First-principles data

Within DFT (LDA), Ta₃Mo₂WB₆ (space group C2, monoclinic) is found to have a density of states within about 0.4 eV of the Fermi level of 0.335 states/eV per atom.
In₃Se₂ (space group C2/m, monoclinic) was studied in HISS, where its density of states within about 0.4 eV of the Fermi level equals 0.172 states/eV per atom.
Within LAK, HfNbSi4C6 (space group Cm) is found to have a density of states within about 0.4 eV of the Fermi level of 0.298 states/eV per atom.
Al3GaN2AsP (space group Cm) was studied in DFT (LDA), where its density of states within about 0.4 eV of the Fermi level equals 0.157 states/eV per atom.
Y₂ZrZn₃ (space group C2/m, monoclinic) was studied in DFT (LDA), where its density of states within about 0.4 eV of the Fermi level equals 0.939 states/eV per atom.
Within vdW-DF-C09, In6N3PAs2 (space group P31m) is found to have a density of states within about 0.4 eV of the Fermi level of 0.144 states/eV per atom.
Within DFT (LDA), Cd₅Sn₃Se₈ (space group R3̄m, rhombohedral) (under biaxial strain of -3% in the (0001) plane) is found to have a density of states within about 0.4 eV of the Fermi level of 0.147 states/eV per atom, an energy relative to the unstrained cell of 13.44 meV/atom and a mean in-plane stress, positive in tension of -3.150 GPa.
Within AM05, Ti3NbN (space group Pm-3m) is found to have a density of states within about 0.4 eV of the Fermi level of 0.692 states/eV per atom.
Within DFT-r2SCAN, VIrRhZn (space group Imm2, orthorhombic) is found to have a density of states within about 0.4 eV of the Fermi level of 0.499 states/eV per atom and a highest zone-centre vibration of the computed cell of 248.7 cm⁻¹.
RuCo₂Ni₂ (space group C2/m, monoclinic) was studied in DFT (LDA), where its density of states within about 0.4 eV of the Fermi level equals 1.388 states/eV per atom, its spin polarisation near the Fermi level equals -31.03 % and its largest spin moment on one atom equals 1.619 μB.
Within r2SCAN+SOC, Zr₄Pd₄Li₃Ag (space group Imm2, orthorhombic) is found to have a density of states within about 0.4 eV of the Fermi level of 0.538 states/eV per atom.
Within DFT-HSE06, Zr₃Mo (space group Imma, orthorhombic) is found to have a density of states within about 0.4 eV of the Fermi level of 0.757 states/eV per atom.
Within r2SCAN+D3(BJ)-ATM, SrCuAl₂Si (space group C2, monoclinic) is found to have a density of states within about 0.4 eV of the Fermi level of 0.217 states/eV per atom.
W2Mo2Si5Ge3 (space group I4mm) was studied in rMS-RPBEl, where its density of states within about 0.4 eV of the Fermi level equals 0.155 states/eV per atom and its energy of mixing from WMoGe4 and WMoSi4 in the P4/mmm structure equals 19.17 meV/atom.
Within DFT-PBEsol, Ba₄Cd (space group P1̄, triclinic) is found to have a density of states within about 0.4 eV of the Fermi level of 1.292 states/eV per atom and a highest zone-centre vibration of the computed cell of 89.79 cm⁻¹.
Within DFT-r2SCAN, La6N4SeS (space group C2/m) is found to have a density of states within about 0.4 eV of the Fermi level of 0.250 states/eV per atom, a highest zone-centre vibration of the computed cell of 368.3 cm⁻¹ and an energy of mixing from La3N2S and La3N2Se in the P-3m1 structure of 3.523 meV/atom.
Ta₂CSe₂ (space group C2/m, monoclinic) was studied in r2SCAN+D3(BJ)+SOC, where its density of states within about 0.4 eV of the Fermi level equals 0.206 states/eV per atom.
Ni4Bi3PTe4 (space group P3m1) was studied in optB88-vdW, where its density of states within about 0.4 eV of the Fermi level equals 0.468 states/eV per atom.
Within rVV10, SnBi4O7 (space group P-3m1) is found to have a density of states within about 0.4 eV of the Fermi level of 0.118 states/eV per atom, an elastic constant C11 of 136.5 GPa, an elastic constant C12 of 76.57 GPa, an elastic constant C13 of 27.83 GPa, an elastic constant C33 of 49.70 GPa and an elastic constant C44 of 5.37 GPa.
FrLiCuPo₂ (space group I4̄m2, tetragonal) was studied in DFT-PBEsol, where its density of states within about 0.4 eV of the Fermi level equals 0.465 states/eV per atom and its highest zone-centre vibration of the computed cell equals 356.8 cm⁻¹.
Ga₂Al₄N₃As₃ (space group Cm, monoclinic) (+1.6% strain applied along the [100] axis) was studied in DFT-PBEsol, where its density of states within about 0.4 eV of the Fermi level equals 0.098 states/eV per atom, its energy relative to the unstrained cell equals 1.142 meV/atom and its uniaxial stress, positive in tension equals 1.189 GPa.
Within DFT-PBEsol, V₄CrMo₅ (space group Amm2, orthorhombic) is found to have a density of states within about 0.4 eV of the Fermi level of 0.665 states/eV per atom, a shear modulus (Hill average) of 92.87 GPa, a Young's modulus (Hill average) of 247.7 GPa, a highest zone-centre vibration of the computed cell of 305.5 cm⁻¹, an energy of mixing from V2Cr3 and V2Mo3 in the I4/mmm structure of 19.58 meV/atom and a Poisson's ratio (Hill average) of 0.334.
V6Mo3MnCr2 (space group Cmmm) (+2.4% uniaxial strain along [010], other dimensions held) was studied in r2SCAN+rVV10, where its density of states within about 0.4 eV of the Fermi level equals 0.784 states/eV per atom, its energy relative to the unstrained cell equals 7.406 meV/atom and its uniaxial stress, positive in tension equals 7.321 GPa.
Within MS2, Ni4Al3In5 (space group P-43m) (remark: doubtful) is found to have a density of states within about 0.4 eV of the Fermi level of 0.404 states/eV per atom.
Within DFT-PBEsol, Al₂InP₃ (space group P6₃22, hexagonal) (under biaxial strain of -2.4% in the (101̄0) plane) is found to have a density of states within about 0.4 eV of the Fermi level of 0.277 states/eV per atom, an energy relative to the unstrained cell of 8.669 meV/atom and a mean in-plane stress, positive in tension of -3.800 GPa.
Y3HfAl8 (space group P3m1) was studied in BEEF-vdW, where its density of states within about 0.4 eV of the Fermi level equals 0.509 states/eV per atom.
Within DFT (LDA), Fe₂Co (space group C2/m, monoclinic) is found to have a density of states within about 0.4 eV of the Fermi level of 0.918 states/eV per atom, a spin polarisation near the Fermi level of -25.73 % and a largest spin moment on one atom of 2.477 μB.
Within DFT-PBEsol, Ti₆Nb₃Ni₂Pd (space group Cmmm, orthorhombic) (remark: doubtful: it relaxed to a cell whose proportions differ from the given one's by over 8%) is found to have a density of states within about 0.4 eV of the Fermi level of 1.065 states/eV per atom, a shear modulus (Hill average) of 50.01 GPa, a Young's modulus (Hill average) of 135.6 GPa, a highest zone-centre vibration of the computed cell of 271.9 cm⁻¹, an energy of mixing from Ti2NbPd and Ti2NbNi in the P4/mmm structure of 7.771 meV/atom and a Poisson's ratio (Hill average) of 0.355.
Ba10LaMg (space group I4/mmm) was studied in PBEsol+SOC, where its density of states within about 0.4 eV of the Fermi level equals 1.581 states/eV per atom.
Within r2SCAN-L, CoPtSi4 (space group P4/mmm) (remark: doubtful) is found to have a density of states within about 0.4 eV of the Fermi level of 0.256 states/eV per atom.
Ca2Y6Ga3Si (space group I4mm) was studied in HSE12+SOC, where its density of states within about 0.4 eV of the Fermi level equals 0.555 states/eV per atom.
Within DFT-r2SCAN, IrInO4 (space group I41md) is found to have a density of states within about 0.4 eV of the Fermi level of 0.520 states/eV per atom.